crystal; space group; functional; magnetization M [μB per atom]
RhIr2Cr; P4/mmm; PBEsol+SOC; 0.3